DFT results

| Formula | Space group | System | Theory | Remark | Result |
|---|---|---|---|---|---|
| the reaction SiBr2CH3* → SiBrCH3* + Br* on Si-terminated TaSi2(10-12) | - | - | harmonic transition-state theory on r2SCAN+rVV10//rev-vdW-DF2 | the same calculation in rev-vdW-DF2 missed its lab check on barriers | log10 of the forward rate constant in s⁻¹ at 200 °C 12.1; log10 of the forward rate constant in s⁻¹ at 300 °C 12.2; log10 of the forward rate constant in s⁻¹ at 400 °C 12.2; log10 kb (s⁻¹ per site, unit coverages) at 300 °C 7.9 |
| the gas-phase dissociative ionization e⁻ + SiF3(NHMe) → SiF3⁺ + NHMe + 2 e⁻ | - | - | B2GP-PLYP-D3(BJ)//ωB97X-D3(BJ) | not checked against measurements | thermochemical threshold at 0 K 13.87 eV |
| combined attack of HF and H₃O⁺ on a MoO₂(OH)-OMoO₂OH cluster representing MoO₃ with Mo–O bond rupture in aqueous medium | - | via initial addition of the incoming ligand to the metal, 1 M etchant as a preformed complex, 3 added explicit waters | PBE0-D3(BJ)/SMD//B3LYP-D4 | this method missed its lab check; in ωB97M-V/SMD it lies below a neighboring minimum, so is no barrier from that side; includes the metal's uptake of water; the metal may hold too few waters; forms with a further bridge, which can be much lower, were left out | first transition-state free energy with respect to infinitely separated reactants (molybdenum–fluorine bond formation and hydrogen transfer, 25 °C) 21.1 kJ mol⁻¹; ΔG‡ for Mo-O bond cleavage via TS3 measured from the separated reactants at 25 °C 34.3 kJ mol⁻¹ |
| additional F atom in a-Ti₃₅Si₂₂N₄₃ | - | avg. over cells, w/o tunneling | RPBE + harmonic transition-state theory on rescaled r2SCAN geometries and vibrations | not checked against measurements; the glass itself settled at a site, which makes this unsure; for H in metallic glasses such barriers are mostly above the measured ones; a learned potential made the glass; may be off by several orders of magnitude | log10 diffusivity (m²/s, 25 °C) -47.1; log10 diffusivity (m²/s, 100 °C) -39.0; log10 diffusivity (m²/s, 400 °C) -24.6 |
| a-InGaZnO₄ model prepared by cooling at 3 K/ps | - | O atom (bonded to 2 In and 2 Ga; 2.98 Å from the defect) at interstitial H (charge +1; as a hydroxyl; nearest metals Ga at 2.5 Å, Ga at 2.5 Å, In at 2.7 Å, In at 2.7 Å and In at 3.0 Å) | LAK on r2SCAN geometries | such values missed their lab check; a learned potential made the glass; the sign means little, as η is near 1 | electric quadrupole coupling constant C_Q of the O-17 nucleus 2.29 MHz |
| asymmetric 40.5° grain boundary (5 -14 3)/(-5 -13 6) (Σ23) in fcc Ir | - | - | r2SCAN + Landauer transport | this method missed its lab check | AR 0.678 fΩ m²; electron reflection coefficient R (mean), (5 1̄4 3) side incidence 58.3 %; electron reflection coefficient R (mean), (5̄ 1̄3 6) side incidence 57.6 %; Landauer G/A 0.8550 ×10¹⁵ S/m² |
| orthorhombic MgOs₃B₄ | Cmcm | at the r2SCAN equilibrium geometry, lattice constants ordered a < c < b | LAK + Boltzmann transport with a constant mean free path | the same calculation in r2SCAN missed its lab check; so anisotropic that a polycrystal's value can lie far from the mean | ordinary low-field Hall coefficient RH for B ∥ a at 295 K (negative for electrons) -2.70 ×10⁻¹⁰ m³/C; ordinary RH (B ∥ b, B → 0, 295 K) 2.07 ×10⁻¹⁰ m³/C; normal Hall coefficient at 295 K in a weak magnetic field parallel to c (negative for n-type conduction) -0.295 ×10⁻¹⁰ m³/C; orientationally averaged weak-field ordinary Hall coefficient at 295 K -0.309 ×10⁻¹⁰ m³/C |
| amorphous Al2O3 with 7.2 OH per nm² | - | C atom (in CO2; bonded to 2 O, and to O of the surface) of reacted CO2 (turned into CHO3 (with OH from the slab, on Al)), coverage 0.90 per nm² | r2SCAN ΔSCF on r2SCAN+rVV10 geometries | not checked against measurements; one small patch, and a learned potential made the glass; the surface is metastable, as it has a lower form; other products may be lower | initial-state contribution to the C 1s core-level shift relative to C bonded to 2 O in gas-phase CO₂ -0.03 eV |